Simulation summary

- ScZn₃P₃ in #194: DFT-r2SCAN field gradient Vzz (Sc) 0.90 ×10²¹ V/m², field gradient's asymmetry (Sc) 0.00, quadrupole coupling size (Sc) 4.76 MHz, highest NQR line (Sc) 1.02 MHz
- Bi4As2Se3 in P-3m1: r2SCAN+rVV10 field gradient Vzz (As) 0.049 ×10²¹ V/m², field gradient's asymmetry (As) 0.00, quadrupole coupling size (As) 0.372 MHz, highest NQR line (As) 0.186 MHz
- Sr₆MgRu₂O₁₂ in #12: DFT-r2SCAN field gradient Vzz (Mg) -0.93 ×10²¹ V/m², field gradient's asymmetry (Mg) 0.09, quadrupole coupling size (Mg) 4.46 MHz, highest NQR line (Mg) 1.33 MHz, field gradient Vzz (Ru) 1.49 ×10²¹ V/m², field gradient's asymmetry (Ru) 0.44
- Y₂Pt₃ZnGe₄ in #115: DFT-r2SCAN field gradient Vzz (Y) 4.28 ×10²¹ V/m², field gradient's asymmetry (Y) 0.08, field gradient Vzz (Zn) -2.12 ×10²¹ V/m², field gradient's asymmetry (Zn) 0.00, quadrupole coupling size (Zn) 6.25 MHz, highest NQR line (Zn) 1.87 MHz
- TlBeMnTe3 in Cmcm: r2SCAN+rVV10 field gradient Vzz (Mn) 2.50 ×10²¹ V/m², field gradient's asymmetry (Mn) 0.13, quadrupole coupling size (Mn) 19.9 MHz, highest NQR line (Mn) 5.96 MHz
- V₂W₂Al in #12: DFT-r2SCAN field gradient Vzz (V) 1.46 ×10²¹ V/m², field gradient's asymmetry (V) 0.71, quadrupole coupling size (V) 1.83 MHz, highest NQR line (V) 0.372 MHz, field gradient Vzz (W) 12.8 ×10²¹ V/m², field gradient's asymmetry (W) 0.03
- TaPd₂Au₂ in #12: DFT-r2SCAN field gradient Vzz (Ta) 8.33 ×10²¹ V/m², field gradient's asymmetry (Ta) 0.85, quadrupole coupling size (Ta) 639 MHz, highest NQR line (Ta) 126 MHz, field gradient Vzz (Pd) -4.29 ×10²¹ V/m², field gradient's asymmetry (Pd) 0.29
- Ti6Nb2Pd in P-1: DFT-r2SCAN field gradient Vzz (Pd) -2.54 ×10²¹ V/m², field gradient's asymmetry (Pd) 0.81, quadrupole coupling size (Pd) 40.6 MHz, highest NQR line (Pd) 11.1 MHz
- La₃Ga₂Al₄ in #12: DFT-r2SCAN field gradient Vzz (Ga) 1.23 ×10²¹ V/m², field gradient's asymmetry (Ga) 0.41, quadrupole coupling size (Ga) 5.07 MHz, highest NQR line (Ga) 2.60 MHz
- K₂Co₃AcF₁₂ in #148: r2SCAN+U field gradient Vzz (K) -0.11 ×10²¹ V/m², field gradient's asymmetry (K) 0.00, quadrupole coupling size (K) 0.162 MHz, highest NQR line (K) 0.081 MHz, field gradient Vzz (Co) 9.62 ×10²¹ V/m², field gradient's asymmetry (Co) 0.72
- Sr₂MgIr₂ in #15: DFT-r2SCAN field gradient Vzz (Sr) 7.38 ×10²¹ V/m², field gradient's asymmetry (Sr) 0.63, quadrupole coupling size (Sr) 54.4 MHz, highest NQR line (Sr) 8.77 MHz, field gradient Vzz (Mg) -2.25 ×10²¹ V/m², field gradient's asymmetry (Mg) 0.51
- SrAl₂Sn₂ in #139: DFT-r2SCAN field gradient Vzz (Sr) -1.07 ×10²¹ V/m², field gradient's asymmetry (Sr) 0.00, quadrupole coupling size (Sr) 7.88 MHz, highest NQR line (Sr) 1.31 MHz, field gradient Vzz (Al) -2.22 ×10²¹ V/m², field gradient's asymmetry (Al) 0.00
- K2TeBr2Cl4 in I4/m: r2SCAN+rVV10 field gradient Vzz (Br) 33.5 ×10²¹ V/m², field gradient's asymmetry (Br) 0.00, quadrupole coupling size (Br) 250 MHz, highest NQR line (Br) 125 MHz, field gradient Vzz (Cl) 16.0 ×10²¹ V/m², field gradient's asymmetry (Cl) 0.11
- SrYAgS₃ in #63: DFT-r2SCAN field gradient Vzz (Y) 3.34 ×10²¹ V/m², field gradient's asymmetry (Y) 0.30
- BaPd2Zn2 in Fddd: DFT-r2SCAN field gradient Vzz (Ba) -7.13 ×10²¹ V/m², field gradient's asymmetry (Ba) 0.65, quadrupole coupling size (Ba) 40.7 MHz, highest NQR line (Ba) 21.7 MHz, field gradient Vzz (Pd) 9.13 ×10²¹ V/m², field gradient's asymmetry (Pd) 0.98
- Tc₃Te₄Cl in #2: r2SCAN+rVV10 field gradient Vzz (Cl) 17.7 ×10²¹ V/m², field gradient's asymmetry (Cl) 0.03, quadrupole coupling size (Cl) 35.1 MHz, highest NQR line (Cl) 17.5 MHz
- V₅W₄Pd in #123: DFT-r2SCAN field gradient Vzz (Pd) -4.61 ×10²¹ V/m², field gradient's asymmetry (Pd) 0.00, quadrupole coupling size (Pd) 73.6 MHz, highest NQR line (Pd) 22.1 MHz
- La₄SnP₂ in #63: r2SCAN+rVV10 field gradient Vzz (Sn) -8.36 ×10²¹ V/m², field gradient's asymmetry (Sn) 0.25, field gradient Vzz (P) -0.54 ×10²¹ V/m², field gradient's asymmetry (P) 0.06
- NaSrB₅O₉ in #14: DFT-r2SCAN field gradient Vzz (Na) 0.90 ×10²¹ V/m², field gradient's asymmetry (Na) 0.36, quadrupole coupling size (Na) 2.27 MHz, highest NQR line (Na) 1.16 MHz, field gradient Vzz (Sr) 6.23 ×10²¹ V/m², field gradient's asymmetry (Sr) 0.23
- NbNiCuZn in P4mm: DFT-r2SCAN field gradient Vzz (Nb) -2.92 ×10²¹ V/m², field gradient's asymmetry (Nb) 0.00, quadrupole coupling size (Nb) 22.6 MHz, highest NQR line (Nb) 3.77 MHz, field gradient Vzz (Ni) 0.41 ×10²¹ V/m², field gradient's asymmetry (Ni) 0.00
- Cs₂RhBr₆ in #225: r2SCAN+rVV10 field gradient Vzz (Br) 43.5 ×10²¹ V/m², field gradient's asymmetry (Br) 0.21, quadrupole coupling size (Br) 324 MHz, highest NQR line (Br) 163 MHz
- Y₄GaTeS₂ in #10: DFT-r2SCAN field gradient Vzz (Ga) 7.47 ×10²¹ V/m², field gradient's asymmetry (Ga) 0.07, quadrupole coupling size (Ga) 30.9 MHz, highest NQR line (Ga) 15.5 MHz, field gradient Vzz (Te) 6.53 ×10²¹ V/m², field gradient's asymmetry (Te) 0.05
- CsYSeS in #164: r2SCAN+rVV10 field gradient Vzz (S) -0.68 ×10²¹ V/m², field gradient's asymmetry (S) 0.00, quadrupole coupling size (S) 1.14 MHz, highest NQR line (S) 0.570 MHz
- Co₂MnO₆ in #64: r2SCAN+U+rVV10 field gradient Vzz (Co) 12.9 ×10²¹ V/m², field gradient's asymmetry (Co) 0.06, quadrupole coupling size (Co) 131 MHz, highest NQR line (Co) 28.1 MHz, field gradient Vzz (Mn) 2.45 ×10²¹ V/m², field gradient's asymmetry (Mn) 0.07